Calculated properties

Calculations on PdCu$_2$O$_4$ [I4$_1$/a] with PET-MAD-S 1.6 (machine-learned potential) yield a frequency of the lowest Γ-point optical mode (negative values denote imaginary frequencies) of 122.6 cm-1.
With DFT (PBE), we obtain for A7 Sb (-1.5% uniaxial strain along [1-100]) a frequency of the lowest Γ-point optical mode (negative values denote imaginary frequencies) of 100.5 cm-1.
With GFN1-xTB (tight binding), we obtain for ordered Ge$_{0.25}$Si$_{0.75}$ [P3m1] (+2.4% biaxial strain in the (0001) plane) a frequency of the lowest Γ-point optical mode (negative values denote imaginary frequencies) of 77.69 cm-1.
Calculations on ordered CdS$_{0.5}$Se$_{0.5}$ [P3m1] with DFT-LDA yield a frequency of the lowest Γ-point optical mode (negative values denote imaginary frequencies) of 38.48 cm-1.